Computed values

When the (010) PtY₂Si surface (Amm2, No. 38) (4.0 Å film) is calculated with DFT-r2SCAN, the calculated minimum direct band gap is 0.273 eV.

We ran DFT-HSE06 on Fe₄OF₇ (Imm2, No. 44) and found that its calculated widest gap in the density of states around EF is 1.036 eV, its calculated electronic gap between occupied and empty levels is 1.036 eV and its maximum spin magnetic moment on a single atom is 3.826 μB.

When the (112̄0) InCdAsS surface (R3m, No. 160) (6.3 Å film) is calculated with DFT-r2SCAN, the electron affinity (EA) is 4.06 eV.

We ran DFT (LDA) on the (010) Sn₄Co surface (Ccce, No. 68) (17.2 Å film) (remark: doubtful: it includes the strain energy of another functional's geometry) and found that its surface energy per unit area is 0.70 J/m2.

We ran WC on an In_Mg center in double perovskite La₂MgGeO₆ (1 in 4) (remark: doubtful: it includes the strain energy of another functional's geometry) and found that its ΔE_sub is 5.74 eV.

We ran DFT-HSE06 on AlPd₄Ca₂Ge₃ (P4̄m2, No. 115) and found that its DOS near EF (about ±0.4 eV) is 0.407 states/eV per atom.

When a neutral Se vacancy in a sheet of La2SeSTe4 (32-atom cell) is calculated with EV93 (remark: doubtful), the workfunction is 4.05 eV.

We ran HLE17 on AlGa₂Te₃ (C2/m, No. 12) and found that its calculated bandgap energy is 1.66 eV.

When As substituting for Se (site 7 of 8) in TaMo3Se8 (Pm) (6.25% As) is calculated with r2SCAN+D3(BJ) (remark: doubtful: the average over energy may be far from the value at the Fermi level itself, and can even change the other way), the DOS near EF (about ±0.4 eV) is 0.340 states/eV per atom.

We ran SevenNet-0 (machine-learned potential) on Mn2Fe3Pd3Ni2 (P4mm) (remark: not the ground state; doubtful: it relaxed to a cell whose proportions differ from the given one's by over 8%) and found that its min. optical phonon freq. at Γ (imag. as negative) is 44.39 1/cm.

We ran HSEsol on the (112̄0) MgAs₂O₆ surface (P3̄1m, No. 162) (9.6 Å film) and found that its calculated bandgap energy is 4.03 eV.

When a Vac_Mn (q = 0) center (site 2 of 2) in Mn₂MgP₂O₈F₂ (P1̄, No. 2) (30-atom cell) is calculated with DD-RSH-CAM, the calculated electronic gap between occupied and empty levels is 0.879 eV, the total spin magnetic moment of the cell is 5 μB and the maximum spin magnetic moment on a single atom is 3.576 μB.

When Sc3CoRh2Pt6 (C2/m) is calculated with optB88-vdW, the net spin moment is 0.14 Bohr magnetons per atom.

When a Se_S center in LiSbS (P2₁/m, No. 11) (1 in 8) is calculated with DFT-r2SCAN, the ΔE_sub is 0.26 eV.

When the (010) ordered Cs₀.₅K₀.₅C surface (Pnma, No. 62) (14.6 Å film) is calculated with r2SCAN+SOC (remark: doubtful: it includes the strain energy of another functional's geometry), the surface energy per unit area is 0.29 J/m2.

When the (001) surface of Sr2AgGe2 (C2/m) (9.8 Å film) is calculated with r2SCAN+D3(BJ), the surface energy per unit area is 1.12 J/m2.

We ran SCAN+rVV10 on the (001) Cr₂W surface (I4/mmm, No. 139) (4.4 Å film) and found that its workfunction is 3.92 eV.

When Sc₂BaAs₂ (I4/mmm, No. 139) is calculated with DFT-r2SCAN, the a is 4.439 Å, the c-axis lattice parameter is 13.78 Å, the mass per unit volume is 4.613 g/cc, the average nearest-neighbor distance is 2.906 Å and the minimum nearest-neighbour distance is 2.718 Å.

When the (110) InMnHf₂ surface (P4/mmm, No. 123) (8.9 Å film) is calculated with vdW-DF-cx, the workfunction is 4.44 eV.

We ran HISS on Sn₆Ag₁₂Au (R3̄, No. 148) and found that its DOS near EF (about ±0.4 eV) is 0.239 states/eV per atom.

We ran N12 on a Vac_Si (q = 0) center in Hg₂SiS₄ (I4̄, No. 82) (35-atom cell, from the pure elements) (remark: doubtful: it includes the strain energy of another functional's geometry) and found that its formation energy E_f is 4.17 eV.

When a Ge_Se (q = 0) center (site 3 of 3) in ordered Sn₀.₄Ge₀.₆S₀.₄Se₀.₆ (Cm, No. 8) (30-atom cell) is calculated with TASK, the calculated electronic gap between occupied and empty levels is 0.000 eV.

When Sc3SiSe2 (Immm) is calculated with DFT-HSE06, the calculated bandgap energy is 0.00 eV.

We ran r2SCAN+D3(BJ) on a neutral Si-on-Pt antisite (5-fold site) in Sc2Pt3CuSi4 (P-4m2) (40-atom cell) and found that its DOS near EF (about ±0.4 eV) is 0.362 states/eV per atom.

We ran HSE12 on the (100) wurtzite-derived Mg₂SbN₃ surface (15.4 Å film) and found that its calculated bandgap energy is 3.13 eV.

We ran r2SCAN+D3(BJ) on the (10-10) surface of Mg3PtGa3Ge2 (P-62m) (5.8 Å film) and found that its calculated bandgap energy is 0.00 eV.

We ran DD-r2SCANH on Cd₃O₂S (Cc, No. 9) and found that its calculated widest gap in the density of states around EF is 1.419 eV and its calculated electronic gap between occupied and empty levels is 1.419 eV.

When a thin film exposing the (110) face of ZnNaK₂F₆ (about 9 Å thick) is calculated with BEEF-vdW, the DOS near EF (about ±0.2 eV) is 0.804 states/eV per atom.

We ran rev-vdW-DF2 on a Ge_Sn center (next to 4 Au and 2 Sb) in Sn₃AuSb₂ (I4/mmm, No. 139) (1 in 15) and found that its DOS near EF (about ±0.4 eV) is 0.458 states/eV per atom.

We ran mBEEF on Pb substituting for W in WAl12 (Im-3) (1 in 4) and found that its DOS near EF (about ±0.4 eV) is 0.288 states/eV per atom.

We ran r2SCAN-L on a Vac_Sn (q = 0) center (site 2 of 3) in Sn₂Ru₃Sc (P3̄m1, No. 164) (36-atom cell, from the pure elements) (remark: doubtful: it includes the strain energy of another functional's geometry) and found that its formation energy E_f is 2.91 eV.

We ran DFT-PBEsol on Ti₃MgN (R3̄m, No. 166) and found that its DOS near EF (about ±0.4 eV) is 0.717 states/eV per atom.